Calculated properties

Ir$_7$In (space group Fm-3m) was studied in PET-MAD-S 1.6 (machine-learned potential), where its bulk modulus B$_0$ equals 270 GPa.